DFT results

formula & symmetry & system & theory & remark & result \\
\hline
a free-standing (001) film of 6 cation layers cut from tetragonal (P42/nmc) HfO2 & - & indexed on a 3.6 × 3.6 × 5.2 Å cell, at -1.5% biaxial strain, bare & r2SCAN+rVV10 & not checked against measurements & in-plane stress along the 4.97 Å cell edge in the bulk crystal at the same strain (tensile positive) -10.03 GPa; bulk in-plane stress normal to the 4.97 Å cell axis at the film's strain (negative if compressive) -10.03 GPa; magnitude of the in-plane shearing stress parallel to the cell's 4.97 Å side in a bulk crystal under identical strain 0.04 GPa; longitudinal surface stress along the 4.97 Å edge of the surface cell (negative if compressive) 3.26 N/m; diagonal component of the surface stress tensor perpendicular to the 4.97 Å lattice vector (tension taken as positive) 3.26 N/m; magnitude of the shear component of the surface stress along the 4.97 Å axis 6.29 N/m \\
Ru growth on Ru(0001) by thermal ALD with an EBBDRu/O₂/NH₃ pulse sequence & - & doses: 10 Pa for 2 s then 100 Pa for 10 s then 100 Pa for 10 s, with 5 s purges, PhEt: ethylbenzene & a mean-field microkinetic model on r2SCAN+rVV10//rev-vdW-DF2 (worse than guessing on published processes) & this model missed its lab check; the precursor already loosens a ligand as it lands; the model has no sink for the precursor's carbon, so any that stays limits growth; no growth of Ru, with solid RuO2 favoured; that may be false, as this functional puts deposition too far uphill & net growth per cycle (GPC) of Ru at 100 °C 0.00 atoms/nm² \\
diamond cubic Si & Fd-3m & As on Si's site next to a vacancy of Si, in its lowest form at each charge & HSE06 hybrid DFT & the spin is unsure & (-1/0) defect level above the top of the valence band 0.80 eV; pressure coefficient of ε(0/-1) − EV -46 meV/GPa; d[EC − ε(0/-1)]/dP 28 meV/GPa \\
reaction Mo((CH3)3CN)2(N(CH3)2)2* + O* → Mo((CH3)3CN)2(CH3NCH2)(N(CH3)2)* + OH* on Mo(321) & - & - & RPBE//rev-vdW-DF2 & this method puts whole depositions too far uphill & reaction energy relative to isolated adsorbed species, without coadsorbate interactions -0.39 eV \\
an isolated pair of neutral Cr and Br atoms & - & lowest electronic state found, relative to the separate atoms & scalar-relativistic MP2 & not checked against measurements & interaction energy at a separation of 0.9 Å 181.3 eV; interaction energy at a separation of 1 Å 113.7 eV; interaction energy at a separation of 1.2 Å 47.01 eV; interaction energy at a separation of 1.3 Å 29.83 eV; interaction energy at a separation of 1.4 Å 18.64 eV; interaction energy at a separation of 1.5 Å 11.00 eV \\
rhombohedral barium titanate & - & aluminum on the titanium site & r2SCAN with HSE06 band edges & this method missed its lab check & highest stable defect charge state 1 e; q_min (lowest stable charge state) -1 e \\
fourth intermediate in the aqueous cleavage of the Si-O bond of SiF3-OSi(OH)3 (a cluster model of SiO2) by water (helped by NH3) & - & 3 further explicit waters, etchant at 1 mol/L, associative path; at this point: adduct & B3LYP-D4/C-PCM & - & d(Si–O) for the bond to the leaving group 2.005 Å \\
IGZO & P2/m, no. 10 & tin–vacancy defect pair (Sn_In–v_Zn), Ga and Zn ordered in rows, charge 0, spin 1/2, on the In site with 6 O at a mean 2.19 Å, about C1 symmetry, nucleus: O with 2 Ga at 1.87 to 2.17 Å and 2 Zn at 2.00 to 2.02 Å, 2.53 Å from the atom with the most spin & r2SCAN on HSE06 geometries & this charge is never the stable one & quadrupolar coupling constant χ of oxygen-17 -2.71 MHz; atomic spin population (Voronoi partitioning) 0.094 electrons \\
neutral As atom interacting with a neutral In atom in vacuum & - & lowest unrestricted SCF solution located & scalar-relativistic r2SCAN & - & S² expectation value at an internuclear distance of 2.2 Å 2.01; S² expectation value at an internuclear distance of 2.4 Å 2.02 \\
amorphous indium gallium zinc oxide with an atomic ratio of In:Ga:Zn = 1:2:1 & - & H atom (of a hydroxyl; nearest O at 1.003 and 1.57 Å; its O has Ga at 1.85 Å (which has 4 O), In at 2.11 Å (6 O)) at interstitial H (charge +1; as a hydroxyl; nearest metals Ga at 2.5 Å, Ga at 2.5 Å, In at 2.6 Å, Ga at 2.9 Å and Ga at 3.3 Å) & HSE06 on r2SCAN geometries & such values missed their lab check, which had only other elements; a learned potential made the glass & quadrupolar coupling C_Q(²H) 0.183 MHz; quadrupolar asymmetry parameter ηQ 0.07 \\
P42/nmc tetragonal HfO₂ containing 25% tin on the metal sites & - & unstressed, disorder represented by a single Hf₂₄Sn₈O₆₄ quasirandom cell & HSE06 hybrid DFT & not checked against measurements; the tetragonal cell is distorted, and is tetragonal only on average & one third of the trace of the optical dielectric tensor 4.31 \\
iridium & Fm3̄m, no. 225 & (110)[11̄0] shear loading, all other σij = 0 & RPBE & past the first instability in r2SCAN & true shear stress at a shear strain of 14% 21.7 GPa; true shear stress at a shear strain of 17.5% 25.4 GPa; true shear stress at a shear strain of 21% 27.8 GPa; true shear stress at a shear strain of 24.5% 28.8 GPa; true shear stress at a shear strain of 28% 28.8 GPa; true shear stress at a shear strain of 31.5% 26.8 GPa \\
the reaction SiCl(CH3)2* → SiClCH3* + CH3* on Co(0001) & - & - & harmonic transition-state theory on rev-vdW-DF2 & this method missed its lab check on barriers & log10(k1/s⁻¹), forward step, T = 200 °C 7.0; log10(k1/s⁻¹), forward step, T = 300 °C 7.9; log10(k1/s⁻¹), forward step, T = 400 °C 8.5; 300 °C reverse rate constant per site at unit coverages, log10(k/s⁻¹) 6.9 \\
PO(OMe)3 adsorbed on α-cristobalite SiO2(101) with 4.9 single silanols per nm² & - & coverage 0.61 per nm², intact & HSE06-D3//r2SCAN+rVV10 & the same calculation in r2SCAN+rVV10 missed its lab check & ΔE_ads (negative means binding) -1.09 eV \\
TiO₂ in the anatase structure with Ti-site substitution of 6 Ge per 8 f.u. & - & C2/m, one SQS, σij = 0, ideal anatase frame with a ≤ b & r2SCAN+rVV10 & this method missed its lab check & frequency of the a-polarised soft phonon 317 1/cm; soft-mode frequency along the b axis 317 1/cm; c-axis soft-mode frequency 479 1/cm; a-axis soft-mode contribution normalized to the a-axis ionic dielectric constant 0.60; relative contribution of the soft mode to the lattice dielectric constant along b 0.60; fractional soft-mode contribution to ε_ion along c 0.82 \\
adjacent top–bottom S vacancy pair in free-standing monolayer 1T-PtS₂ & - & - & r2SCAN+rVV10 & not checked against measurements & pairing energy (neutral defects, positive if bound) -0.42 eV \\
dissociative electron attachment to gas-phase PO₂Br yielding O⁻ and POBr & - & - & B2GP-PLYP-D3(BJ)//ωB97X-D3(BJ) & not checked against measurements & thermochemical threshold at 0 K 3.46 eV \\
reaction AlH2(acac)* → AlH(acac)* + H* on Al-terminated θ-CuAl2(001) & - & acac: acetylacetonate & harmonic transition-state theory on r2SCAN+rVV10//rev-vdW-DF2 & the same calculation in rev-vdW-DF2 missed its lab check on barriers; the surface itself rearranges & log10(k1/s⁻¹), forward step, T = 200 °C 5.0; log10(k1/s⁻¹), forward step, T = 300 °C 6.4; log10(k1/s⁻¹), forward step, T = 400 °C 7.4; 300 °C reverse rate constant per site at unit coverages, log10(k/s⁻¹) 8.7 \\
anatase TiO2 with 1 Sc for Ti and 1 Sb for Ti in 8 formula units & - & lowest arrangement found, stress-free, space group Cm & HSE06 on r2SCAN+rVV10 geometries & not checked against measurements & calculated band gap 3.82 eV \\
amorphous Ta2O5 with 4.7 OH per nm² & - & tris(acetylacetonato)ruthenium adsorbed, 1.27 nm² cell & r2SCAN+rVV10 & crowded by its periodic images; one patch of a glass that a learned potential made; the slab has a lower form & shortest oxygen–hydrogen distance, from the molecule to the surface 1.71 Å; percentage elongation of the most stretched Ru-O bond of the adsorbate 3 %; net Bader charge on the adsorbed molecule 0.08 e \\
HfSiO4 & I41/amd & vacancy of Hf, charge -3, spin 1/2, about Cs symmetry, nucleus: Hf with 8 O at 2.08 to 2.30 Å, 4.23 Å from the atom with the most spin & HSE06 hybrid DFT & this charge is never the stable one; the isotropic part lacks core polarization & ¹⁷⁷Hf HFC principal value Aii (lowest in magnitude) -1.09 MHz; ¹⁷⁷Hf HFC principal value Aii (second largest in magnitude) -1.45 MHz; ¹⁷⁷Hf A-tensor eigenvalue of largest magnitude -1.54 MHz \\
wet-etch step in which H₃PO₄ in water breaks the Ti-O bond of the TiO₂ cluster model TiF₃-OTi(OH)₃ & - & microsolvated by 3 extra waters, 1 mol/L etchant, metal binds the entering ligand first & ωB97M-V/C-PCM//B3LYP-D4 & this method missed its lab check; includes the metal's uptake of water; the metal may hold too few waters; forms with a further bridge, which can be much lower, were left out & Gibbs free energy of association of the separated reactants into the reactant complex at 25 °C -11.8 kJ/mol; ΔG at 25 °C from the separated reactants to the first transition state (Ti–O bond formation with hydrogen transfer) 2.5 kJ/mol; ΔG for forming the first intermediate, with the bond unbroken and a new non-water ligand on the metal, from the separate reactants at 25 °C -36.5 kJ/mol; Gibbs free energy of the second transition state (H transfer) relative to the separated reactants at 25 °C -25.2 kJ/mol; Gibbs free energy change at 25 °C from the separated reactants to the second intermediate, with the bond intact and a new non-water ligand on the metal center -28.8 kJ/mol; ΔG(separated reactants → Ti-O cleavage TS3) at 25 °C 7.7 kJ/mol \\
gas-phase oxidative addition IrCp(CO) + CH3OH → IrH(CH3O)Cp(CO) & - & - & ωB97X-D3(BJ) & - & Ir Hirshfeld charge (first reactant) 0.03 e; r(O-H) for the reacting bond of reactant 2 0.96 Å; Mayer bond order of the reacting O-H bond in the second reactant 0.98; Hirshfeld charge at the O center of the second reactant -0.26 e \\
SiIOH adsorbed on the Si-terminated (112) surface of tetragonal WSi₂ & - & - & rev-vdW-DF2 & - & q_Bader(ads) -0.02 e; adsorption-induced work function change at a coverage of one adsorbate per 1.24 nm² -0.11 eV; highest harmonic wavenumber of the adsorbate 3693 1/cm \\
H-precovered GaN(0001), reaction site excepted & - & reaction Al(CH3)3(g) + NH2* → NH(Al(CH3)2)* + CH4(g) (exchange with a surface group; the two bonds swap partners) at a surface Ga atom, H-covered to 0.75 monolayer, next to an H-covered Ga, 1.05 nm² periodic surface cell & rev-vdW-DF2//r2SCAN+rVV10 & not checked against measurements; other bonds change too; the surface rearranged as it relaxed & overall reaction energy, from separated reactants to separated products -1.62 eV; energy of the adsorbed products relative to the separated reactants, before desorption -1.72 eV; desorption energy of the gas-phase product 0.11 eV \\
the gas-phase dissociative electron attachment e⁻ + 4-ClC6H4NH2 → C6H6N (SMILES Nc1cc[c]cc1) + Cl⁻ & - & parent molecule: 4-chloroaniline & B2GP-PLYP-D3(BJ)//ωB97X-D3(BJ) & not checked against measurements & thermochemical threshold at 0 K 0.67 eV \\
Σ19 [11̄0](331) symmetric tilt boundary in face-centred cubic Rh & - & - & RPBE & not checked against measurements & work of separation into two free surfaces 2.99 J/m2 \\
gas-phase dissociation GaH(OEt)⁻ → GaH⁻ + OEt & - & - & ωB97M-V//ωB97X-D3(BJ) & not checked against measurements; a structure keeps a stray imaginary mode & E_diss at 0 K 3.72 eV \\
the gas-phase insertion TaF5 + SiH2 → Ta(SiH2F)F4 & - & - & collision theory for hard spheres 5 Å across & not checked against measurements; no saddle was found, and the real rate may be far lower; may be far slower at low pressure & log10 k∞ at 100 °C (upper limit, k∞ in cm³ molecule⁻¹ s⁻¹) -9.4; log10 k∞ at 200 °C (upper limit, k∞ in cm³ molecule⁻¹ s⁻¹) -9.3; log10 k∞ at 300 °C (upper limit, k∞ in cm³ molecule⁻¹ s⁻¹) -9.3; log10 k∞ at 400 °C (upper limit, k∞ in cm³ molecule⁻¹ s⁻¹) -9.2 \\
amorphous Ga-Zn-O with Ga:Zn = 1:5 & - & Zn atom (bonded to 4 O; 3.94 Å from the defect) at an O vacancy holding one H (charge -1; as H on metal; the missing O was bonded to 4 Zn; nearest metals Zn at 1.7 Å, Zn at 2.1 Å, Zn at 2.2 Å, Zn at 2.7 Å and Ga at 3.1 Å) & HSE06 on r2SCAN geometries & such values missed their lab check; a learned potential made the glass; it may ionize in a larger cell; metals trap two of the electrons, and in HSE06 such forms are almost never as stable as charge +1 & ⁶⁷Zn NMR quadrupolar coupling parameter C_Q -30.6 MHz \\
hydroxylated MgO(111), with 13.1 bridging OH per nm² & - & O atom (bonded to O of the surface; accepting 2 H bonds from O) of adsorbed atomic O, coverage 1.09 per nm² & HSE06 ΔSCF on r2SCAN+rVV10 geometries & not checked against measurements; at best metastable, as a reacted form is lower; less sure, as electrons probably drifted into a level that the hole pulls down & oxygen 1s core-electron binding energy shift (ΔCEBE) from O bonded to 2 H in gaseous H₂O -5.97 eV \\
Si₄O₅N₂ film on the Si(001) substrate & - & mean line of the regular N atoms inside the amorphous Si4O5N2 in a stack & r2SCAN ΔSCF on HSE06 geometries & one small model of the interface & XPS binding energy of N 1s from the silicon valence-band edge, calibrated to a single measured peak 397.91 eV \\